Simulation summary

compound; space group; system; functional; remark; phonon-scattering resonance frequency f_res [THz]
4H-SiC; P63mc, hexagonal; substitutional cobalt on the carbon site (Co_C), 4H, C k site, -1 charge state, off-center Co, resembling a vacancy–interstitial pair; HSE06 (partly with r²SCAN force constants) + T-matrix; "not checked against measurements; the defect's scattering is probably a little low; a weak resonance can come from the cell's size; from a small supercell, whose images affect the defect strongly"; 5.2
zinc blende GaAs; F-43m, cubic; substitutional chlorine on the arsenic site (Cl_As), net charge +2 e; PBEsol (partly with r²SCAN force constants) + T-matrix; "not checked against measurements; the defect's scattering is probably a little low; a weak resonance can come from the cell's size"; 3.5
C; Fd-3m; V on C's site, charge -1, 2 unpaired electrons; HSE06 (partly with r²SCAN force constants) + T-matrix; "not checked against measurements; leaves out scattering by the defect's spin or reorientation; from a small supercell, whose images affect the defect strongly"; 6.9
wurtzite AlN; P63mc, hexagonal; iron interstitial (Fe_i), charge state 0, 2 unpaired spins; HSE06 (partly with r²SCAN force constants) + T-matrix; "not checked against measurements; leaves out scattering by the defect's spin or reorientation"; 4.0
zinc blende Ge0.5Si0.5; F-43m, cubic; substitutional gallium on the silicon site (Ga_Si), ordered approximant, net defect charge -1 e; PBEsol (partly with r²SCAN force constants) + T-matrix; "not checked against measurements; the real, disordered material conducts heat much less well"; 2.2
zinc-blende InP; F-43m; Mg on In's site, charge -1; HSE06 (partly with r²SCAN force constants) + T-matrix; "not checked against measurements; the defect's scattering is probably a little low; a weak resonance can come from the cell's size; the change in the bonds probably reaches beyond the atoms calculated"; 3.1
zinc blende BP; -; arsenic interstitial (As_i), net charge -1 e; r²SCAN + T-matrix; not checked against measurements; 4.0
MgO; Fm-3m; Sr on Mg's site, neutral; HSE06 (partly with r²SCAN force constants) + T-matrix; not checked against measurements; 4.9
diamond cubic Si; Fd-3m; interstitial As, charge +1; r²SCAN + T-matrix; not checked against measurements; 2.1
wurtzite GaN; P63mc; Se on N's site, charge +1; r²SCAN + T-matrix; "not checked against measurements; the defect's scattering is probably a little low; a weak resonance can come from the cell's size"; 3.3
beta-Si3N4; P63/m, hexagonal; substitutional tin on the silicon site (Sn_Si), charge state -2, Sn relaxed off-center, resembling an interstitial–vacancy pair; r²SCAN + T-matrix; "not checked against measurements; the defect's scattering is probably a little low; a weak resonance can come from the cell's size; this method makes the pure crystal's conductivity far too high"; 3.2
diamond-cubic Ge; -; substitutional lead impurity (Pb_Ge), neutral charge state; HSE06 (partly with r²SCAN force constants) + T-matrix; not checked against measurements; 1.6
α-Al2O3; R-3c, rhombohedral; zinc interstitial (Zn_i), net charge +2 e; HSE06 (partly with r²SCAN force constants) + T-matrix; "not checked against measurements; the defect's scattering is probably a little low; a weak resonance can come from the cell's size"; 4.4
α-Ga2O3; R-3c; As on Ga's site, neutral; r²SCAN + T-matrix; not checked against measurements; 2.8
cubic BN; -; substitutional silicon on the boron site (Si_B), net charge +1 e; PBEsol (partly with r²SCAN force constants) + T-matrix; "not checked against measurements; the defect's scattering is probably a little low; a weak resonance can come from the cell's size"; 12
B3 AlP; -; substitutional molybdenum on the aluminum site (Mo_Al), +1 charge state with 2 unpaired e⁻; r²SCAN + T-matrix; "not checked against measurements; the defect's scattering is probably a little low; a weak resonance can come from the cell's size; leaves out scattering by the defect's spin or reorientation"; 2.8
wurtzite ZnO; P63mc; Se on O's site, neutral; HSE06 (partly with r²SCAN force constants) + T-matrix; not checked against measurements; 2.2
AlSb; F-43m; Be on Al's site, charge -1; PBEsol (partly with r²SCAN force constants) + T-matrix; "not checked against measurements; the defect's scattering is probably a little low; a weak resonance can come from the cell's size"; 2.8
zinc-blende AlAs; F-43m; interstitial Cu, charge +1; PBEsol (partly with r²SCAN force constants) + T-matrix; "not checked against measurements; the defect's scattering is probably a little low; a weak resonance can come from the cell's size"; 1.6
cubic BAs; -; substitutional iron on the boron site (Fe_B), charge state q = 0, spin S = 1/2; r²SCAN + T-matrix; "not checked against measurements; leaves out scattering by the defect's spin or reorientation; rough, as its spin state depends on the k-points"; 1.7